According to r2SCAN+rVV10, ULiKSe3 in No. 11 has a mean Bader charge (K) of 0.83 e, a mean Bader charge (Li) of 0.87 e, a mean Bader charge (U) of 1.97 e and a mean Bader charge (Se) of -1.22 e.

According to r²SCAN, AlZn3Nb12 in No. 47 has a mean Bader charge (Nb) of 0.21 e, a mean Bader charge (Zn) of -0.78 e and a mean Bader charge (Al) of -0.19 e.

According to r²SCAN, Cd7P10 in Fdd2 has a mean Bader charge (Cd) of 0.65 e and a mean Bader charge (P) of -0.45 e.

According to r2SCAN+rVV10, YLi2CsI6 in No. 1 has a mean Bader charge (Cs) of 0.84 e, a mean Bader charge (Li) of 0.90 e, a mean Bader charge (Y) of 1.99 e and a mean Bader charge (I) of -0.77 e.

At the r2SCAN+rVV10 level, CdLi2I4 in No. 82 shows a mean Bader charge (Li) of 0.89 e, a mean Bader charge (Cd) of 0.83 e and a mean Bader charge (I) of -0.65 e.

According to r2SCAN+rVV10, BiPdLa in No. 194 has a mean Bader charge (La) of 1.58 e, a mean Bader charge (Pd) of -0.82 e and a mean Bader charge (Bi) of -0.76 e.

According to r²SCAN, AuSrAs in No. 194 has a mean Bader charge (Sr) of 1.48 e, a mean Bader charge (Au) of -0.71 e and a mean Bader charge (As) of -0.77 e.

At the r2SCAN+U level, rhodochrosite (MnCO3) in No. 167 shows a mean Bader charge (Mn) of 1.62 e, a mean Bader charge (C) of 2.37 e and a mean Bader charge (O) of -1.33 e.

According to r2SCAN+U, ScVO3 in R-3 has a mean Bader charge (Sc) of 2.08 e, a mean Bader charge (V) of 1.96 e and a mean Bader charge (O) of -1.35 e.

At the r²SCAN level, Ir2NbHfLa in No. 119 shows a mean Bader charge (La) of 1.49 e, a mean Bader charge (Hf) of 1.49 e, a mean Bader charge (Nb) of 1.06 e and a mean Bader charge (Ir) of -2.02 e.

At the r2SCAN+U level, KNi4P3O12 in No. 58 shows a mean Bader charge (K) of 0.89 e, a mean Bader charge (Ni) of 1.41 e, a mean Bader charge (P) of 3.86 e and a mean Bader charge (O) of -1.51 e.

At the r2SCAN+U level, alpha-MnMoO4 in C2/m shows a mean Bader charge (Mn) of 1.63 e, a mean Bader charge (Mo) of 2.77 e and a mean Bader charge (O) of -1.10 e.

According to r2SCAN+rVV10, Cu2Ba2As3 in No. 63 has a mean Bader charge (Ba) of 1.32 e, a mean Bader charge (Cu) of 0.00 e and a mean Bader charge (As) of -0.88 e.

At the r2SCAN+rVV10 level, Na2LaAcS4 in P2/m shows a mean Bader charge (Na) of 0.87 e, a mean Bader charge (La) of 1.92 e, a mean Bader charge (Ac) of 2.04 e and a mean Bader charge (S) of -1.42 e.

At the r²SCAN level, Zn4AgSr2Si3 in No. 115 shows a mean Bader charge (Sr) of 1.37 e, a mean Bader charge (Ag) of -0.45 e, a mean Bader charge (Zn) of 0.00 e and a mean Bader charge (Si) of -0.76 e.

According to r2SCAN+rVV10, C10H14N3O8P in No. 2 has a mean Bader charge (C) of -0.04 e, a mean Bader charge (H) of 0.15 e, a mean Bader charge (P) of 2.75 e, a mean Bader charge (O) of -0.67 e and a mean Bader charge (N) of 0.33 e.

According to r2SCAN+rVV10, InTl3F4 in No. 31 has a mean Bader charge (Tl) of 0.76 e, a mean Bader charge (In) of 0.92 e and a mean Bader charge (F) of -0.80 e.

According to r²SCAN, CaBi3O13P3 in No. 11 has a mean Bader charge (Ca) of 1.71 e, a mean Bader charge (Bi) of 2.08 e, a mean Bader charge (P) of 3.86 e and a mean Bader charge (O) of -1.50 e.

According to r²SCAN, ZrPbLi2F8 in No. 82 has a mean Bader charge (Li) of 0.92 e, a mean Bader charge (Pb) of 1.64 e, a mean Bader charge (Zr) of 2.90 e and a mean Bader charge (F) of -0.80 e.

According to r²SCAN, Cd2PbTl3F9 in No. 164 has a mean Bader charge (Tl) of 0.88 e, a mean Bader charge (Pb) of 1.61 e, a mean Bader charge (Cd) of 1.48 e and a mean Bader charge (F) of -0.80 e.

According to r²SCAN, EuB3H12 in No. 226 has a mean Bader charge (Eu) of 1.98 e, a mean Bader charge (B) of 1.80 e and a mean Bader charge (H) of -0.62 e.

According to r²SCAN, Ti3Fe2Ru in P4/mmm has a mean Bader charge (Ti) of 1.32 e, a mean Bader charge (Fe) of -1.23 e and a mean Bader charge (Ru) of -1.49 e.

According to r²SCAN, Hf2ON2 in No. 14 has a mean Bader charge (Hf) of 2.50 e, a mean Bader charge (O) of -1.38 e and a mean Bader charge (N) of -1.81 e.

At the r2SCAN+rVV10 level, Sr5Ba2Sb3O2 in No. 139 shows a mean Bader charge (Ba) of 1.19 e, a mean Bader charge (Sr) of 1.38 e, a mean Bader charge (Sb) of -2.07 e and a mean Bader charge (O) of -1.54 e.